Computed values

rVV10 run on PtTiS3Te (P3m1) finished: density of states within about 0.2 eV of the Fermi energy = 0.507 states/eV per atom, G_VRH = 21.92 GPa, E_VRH = 56.27 GPa, elastic modulus C11 = 112.0 GPa, elastic modulus C12 = 34.95 GPa, elastic modulus C13 = 25.07 GPa
DFT-PBEsol run on MoHf3N4 (Pmm2) finished: density of states within about 0.2 eV of the Fermi energy = 0.379 states/eV per atom, G_VRH = 163.9 GPa, E_VRH = 414.8 GPa, Voigt-Reuss-Hill Poisson ratio ν_VRH = 0.265, longitudinal sound velocity vl (polycrystalline) = 6.280 km s⁻¹, vt (polycrystal) = 3.549 km s⁻¹
hybrid DFT (HSE06) run on CoCuP (P4/nmm) finished: density of states within about 0.2 eV of the Fermi energy = 0.323 states/eV per atom, spin polarisation near the Fermi level = 53.34 %, largest local spin magnetic moment μ_spin = 0.739 μB
WC run on Mo2Ru2Nb3 (R-3m) finished: density of states within about 0.2 eV of the Fermi energy = 0.980 states/eV per atom
DFT (LDA) run on PtCaSiN (P4/nmm) finished: density of states within about 0.2 eV of the Fermi energy = 0.196 states/eV per atom
DFT (LDA) run on PtFe2Mn (I4/mmm) (remark: not the ground state) finished: density of states within about 0.2 eV of the Fermi energy = 1.341 states/eV per atom, mean Fermi velocity ⟨vF⟩ = 2.723 10⁵ m/s, spin polarisation near the Fermi level = 10.07 %, largest local spin magnetic moment μ_spin = 2.749 μB
r²SCAN+SOC run on Ni2LaAs2 (P-3m1), on the lattice of SrNi2As2 finished: density of states within about 0.2 eV of the Fermi energy = 0.663 states/eV per atom
vdW-DF-cx run on AlZr2Y (P4/mmm) finished: density of states within about 0.2 eV of the Fermi energy = 0.844 states/eV per atom